Q: What does r2SCAN give for O at the (11-21)[1-100] symmetric tilt grain boundary in hcp Ru (interstitial occupancy, solute areal density of 4.77×10¹⁴ cm⁻²) (remark: the solute changed the boundary's structure)?
A: The shortest O-Ru distance is 1.98 Å, the Bader charge of the O solute is -0.99 e and the expansion normal to the boundary, relative to the clean one is 0.38 Å.